{"formula": "gas-phase dissociative electron attachment e⁻ + ZnMe(hfac) → ZnMe⁻ + hfac", "case": "hfac: hexafluoroacetylacetonato", "xc": "ωB97M-V//ωB97X-D3(BJ)", "remark": "not checked against measurements", "thermochemical threshold energy at 0 K [eV]": 3.65}
{"formula": "α-Al2O3", "sg": "R-3c", "case": "Mo on Al's site, charge +3", "xc": "r²SCAN", "remark": "such values missed their lab check, which had only other elements", "initial-state Al 2p binding-energy shift from the perfect crystal (one atom 2.8 Å from the defect's centre) [eV]": 1.53, "initial-state Al 2p binding-energy shift from the perfect crystal (mean over 3 atoms 2.9 Å from the defect's centre) [eV]": 1.40, "initial-state Al 2p binding-energy shift from the perfect crystal (mean over 2 atoms 3.3 Å from the defect's centre) [eV]": 1.19}
{"formula": "monoclinic HfO2", "case": "Mg–N defect pair (Mg_Hf–N_O), charge +2, spin 1/2, on the O site with 3 Hf at a mean 2.08 Å, about C1 symmetry, nucleus: Hf with 7 O at 2.03 to 2.44 Å, 3.51 Å from the atom with the most spin", "xc": "r²SCAN on HSE06 geometries", "remark": "the isotropic part lacks core polarization", "isotropic ¹⁷⁷Hf hyperfine coupling a [MHz]": 5.89, "axial ¹⁷⁷Hf hyperfine coupling b (A∥ = a + 2b) [MHz]": 0.75}
{"formula": "surface reaction cyclo[CH(O)CH2CH2CHCHCH2CH2CH](ads) → cyclo[C(O)CH2CH2CHCHCH2CH2CH](ads) + H(ads) on Cu(111)", "xc": "rev-vdW-DF2", "remark": "not checked against measurements", "reaction energy (each species adsorbed separately) [eV]": -0.28}
{"formula": "gaseous Si(iPr)F2", "case": "name: difluoro(isopropyl)silicon", "xc": "ωB97M-V//ωB97X-D3(BJ)", "Si 3p share of the orbital emptied by vertical ionization [%]": 42, "Si 3s share of the orbital emptied by vertical ionization [%]": 20, "C 2p share of the orbital emptied by vertical ionization [%]": 14, "F 2p share of the orbital emptied by vertical ionization [%]": 11, "H 1s share of the orbital emptied by vertical ionization [%]": 5, "share of the orbital emptied by vertical ionization that lies outside the free atoms' occupied shells [%]": 6}
{"formula": "gas-phase ion-pair process e⁻ + AsH(NH2) → AsH⁺ + NH2⁻ + e⁻", "xc": "B2GP-PLYP-D3(BJ)//ωB97X-D3(BJ)", "remark": "not checked against measurements", "thermochemical threshold energy at 0 K [eV]": 11.55}
{"formula": "a-WO3 surface (4.1 OH nm⁻²) representing the native oxide of tungsten", "case": "reaction O-H* + MoO2Cl2 → O-MoO2Cl* + HCl at a full inhibitor layer of acetic acid (bound by AcOH + OH* → C2H3O2* + H2O; 3.4 per nm²), cell footprint 1.46 nm²", "xc": "r²SCAN+rVV10", "remark": "an unconfirmed saddle; one patch of a glass that a learned potential made", "reacting H-Cl distance at the transition state [Å]": 1.40, "reacting Mo-O distance at the transition state [Å]": 2.63, "reacting O-H distance at the transition state [Å]": 1.41, "reacting Mo-Cl distance at the transition state [Å]": 2.80}
{"formula": "InGaZnO4 (amorphous)", "case": "Ga atom (bonded to 5 O; 3.74 Å from the defect) at an O vacancy (charge 0; the missing O was bonded to 2 In, 1 Ga and 1 Zn; nearest metals In at 2.0 Å, In at 2.1 Å, Ga at 2.4 Å, Zn at 2.4 Å and In at 3.2 Å)", "xc": "LAK on r²SCAN geometries", "remark": "such values missed their lab check; a learned potential made the glass", "quadrupole coupling C_Q of ⁷¹Ga [MHz]": 11.0}
{"formula": "solid Cu2(iPr-guan)2", "case": "molecular crystal, space group C2221, 2 formula units per primitive cell", "xc": "rev-vdW-DF2", "remark": "this method missed its lab check on differences between like compounds; melting and decomposition are ignored; this method overstates metal-organics' vapor pressures, on average over tenfold; this functional's sublimation energies depend on the pseudopotentials", "log10 of the vapor pressure in Pa (25 °C)": -4.3, "log10 of the vapor pressure in Pa (100 °C)": 0.1, "log10 of the vapor pressure in Pa (150 °C)": 2.1, "log10 of the vapor pressure in Pa (200 °C)": 3.7, "sublimation temperature at a vapor pressure of 1 Torr [K]": 424}
{"formula": "free pair of neutral palladium and silver atoms", "case": "b = 0 trajectory on the lowest electronic state found, as a function of relative translational energy", "xc": "scalar-relativistic LDA", "remark": "not checked against measurements", "distance of closest approach (at 1000 eV) [Å]": 0.700, "distance of closest approach (at 3000 eV) [Å]": 0.504}
{"formula": "reaction Me-amd* → CH3NC(CH2)NCH3* + H* on Ru(10-11)", "case": "Me-amd: N,N'-dimethylacetamidinate", "xc": "harmonic transition-state theory on rev-vdW-DF2", "remark": "this method missed its lab check on barriers", "log10 of the forward rate constant in s⁻¹ (200 °C)": 7.6, "log10 of the forward rate constant in s⁻¹ (300 °C)": 8.5, "log10 of the forward rate constant in s⁻¹ (400 °C)": 9.2, "log10 of the backward rate constant in s⁻¹ (300 °C, per site at unit coverages)": 6.0}
{"formula": "HF adsorbed on hydroxylated MgO(111), with 13.1 bridging OH per nm²", "case": "not dissociated, surface concentration 1.09E14 cm-2", "xc": "r²SCAN+rVV10", "remark": "at best metastable, as a reacted form is lower in r2SCAN+rVV10", "net Bader charge on the adsorbate [e]": -0.10, "vacuum level shift on adsorption [eV]": 1.24}
{"formula": "Si0.5Ge0.5(100), with OH on each dimer's Si and H on its Ge, on alternate sides of the row", "case": "butanethiol adsorbed, lateral cell area 1.22 nm², under 10 Pa of gas", "xc": "transition-state theory on HSE06-D3(BJ)//r²SCAN+rVV10", "remark": "not checked against measurements; one random arrangement of the alloy", "log10 of the equilibrium fractional coverage by the intact molecule, ignoring reactions (250 °C)": -6.8}
{"formula": "Σ9 (7 7 10)/(-1 -1 14)[1-10] asymmetric tilt grain boundary in bcc Mo", "xc": "r²SCAN", "shortest Mo-Mo distance [Å]": 2.42}
{"formula": "δ-ZnCl2(100)", "case": "reaction Zn(NMe3)* + 2 Cl* → Zn vacancy + ZnCl2(NMe3)(g) at a top Zn atom (originally bonded to 4 Cl), 1.82 nm² cell", "xc": "rev-vdW-DF2//r²SCAN+rVV10", "remark": "not checked against measurements", "desorption energy of the etch product [eV]": 2.06}
{"formula": "amorphous SiO2 with 4.1 OH/nm²", "case": "tetrakis(tert-butoxo)hafnium adsorbed on a full inhibitor layer of trimethoxy(propyl)silane (bound by Si(nPr)(OMe)3 + H* → SiC5H13O2* + CH4O; 2.8 per nm²), cell footprint 1.45 nm²", "xc": "transition-state theory on HSE06-D3(BJ)//r²SCAN+rVV10", "remark": "not checked against measurements; one patch of a glass that a learned potential made; the slab has a lower form; with estimated vibrations", "log10 of the rate constant of molecular desorption in s⁻¹ (150 °C)": 11.6}
{"formula": "C interstitial at the Σ27 boundary joining (1 -4 1) and (-11 -4 5) planes of two bcc W grains, asymmetric, misorientation 35.4°", "case": "position 1 in the MLIP stability order of 77 sites (most stable = 1), coverage of 0.78 solute atoms per nm²", "xc": "r²SCAN", "remark": "not checked against measurements; the solute changed the boundary's structure", "segregation energy from its most stable site in bulk W (negative if bound) [eV]": -3.43}
{"formula": "beta-Si3N4", "sg": "P63/m, No. 176", "case": "O–O defect pair (O_N–O_i), minimum-energy configuration at every charge state", "xc": "DD-r²SCAN", "remark": "not checked against measurements", "transition level above valence band (0/-1) [eV]": 1.86, "pressure coefficient of the transition level's height above the valence band (0/-1) [meV/GPa]": -7, "pressure coefficient of the transition level's depth below the conduction band (0/-1) [meV/GPa]": 21}
{"formula": "bare, unpassivated (10-10) AlN", "case": "Cl atom (bonded to Ti, and to Al of the surface; one of 4 alike) of intact adsorbed TiCl4, coverage 1.08 × 10¹⁴ cm⁻²", "xc": "r²SCAN ΔSCF on r²SCAN+rVV10 geometries", "remark": "its lab check passed, but had no case like this; partly dissociated, with a bond stretched by over 18%", "core-level Cl 2p3/2 binding energy (from the vacuum level of the adsorbate-free surface, calibrated to one measured line) [eV]": 204.05}
{"formula": "KHg2", "sg": "Imma", "case": "r2SCAN structure, axes a < b < c", "xc": "HSE06 + Boltzmann transport with a constant mean free path", "remark": "the same calculation in r2SCAN missed its lab check", "ordinary weak-field Hall coefficient at 295 K (negative if electron-like) (field along a) [×10⁻¹⁰ m³/C]": -2.03, "ordinary weak-field Hall coefficient at 295 K (negative if electron-like) (field along b) [×10⁻¹⁰ m³/C]": -2.87, "ordinary weak-field Hall coefficient at 295 K (negative if electron-like) (field along c) [×10⁻¹⁰ m³/C]": -1.59, "ordinary weak-field Hall coefficient at 295 K (negative if electron-like) (averaged over directions) [×10⁻¹⁰ m³/C]": -2.17}
{"formula": "gas-phase reaction SbCl2(OtBu) → SbCl2 + OtBu", "xc": "a collision-limit estimate on PBE0-D3(BJ)", "remark": "not checked against measurements", "log10 of an upper bound on the high-pressure rate constant in s⁻¹ (200 °C)": -12.4, "log10 of an upper bound on the high-pressure rate constant in s⁻¹ (300 °C)": -6.8, "log10 of an upper bound on the high-pressure rate constant in s⁻¹ (400 °C)": -2.9}
{"formula": "SiMe4 adsorbed on bare β-Ga2O3(010)", "case": "coverage 0.73 per nm², intact", "xc": "r²SCAN+rVV10", "remark": "the surface is metastable, as it has a lower form", "shortest bond from adsorbate C to surface Ga [Å]": 2.51, "largest change in Si-C bond length on adsorption [Å]": 0.023, "largest change in C-H bond length on adsorption [Å]": 0.015}
{"formula": "hexagonal GaN", "case": "Sc–H defect pair (Sc_Ga–H_i), charge -1, Cs symmetry, local vibrational mode: the highest of 4, mainly a stretch of Sc-H", "xc": "r²SCAN", "share of the mode's kinetic energy (on the defect's H)": 0.98, "angle of the motion from the c axis (for the defect's H) [degrees]": 76}
{"formula": "an O vacancy near the interface of HfO2/SiO2 on Si(001)", "case": "0.2 Å into the Si from interface 4, the lower (001) face of Si against SiO2, at a site bonded to 2 Si", "xc": "HSE06", "remark": "one site in one model; one charge is only metastable; this method missed its lab check; includes rebonding", "mass-weighted displacement ΔQ between the charge states (0/-2) [amu^½ Å]": 12.6}